Calculated properties

K2Ni3O4 (No. 166) / HSE06 / computed VBM–CBM gap 3.52 eV
CaLa3C (No. 221) / r²SCAN / D_calc 4.84 g/cm^3 / energy of cohesion 4.28 eV/atom / density of states at the Fermi level 1.27 per eV per atom